Computed values

Ba2H3(BH4) (P3m1, No. 156) was studied in r2SCAN, where its magnetic moment per atom equals 0.00 μB/atom.
Within r2SCAN, the BaPtSn3(100) surface (I4mm, No. 107) is found to have a surface energy σ of 0.62 J m-2.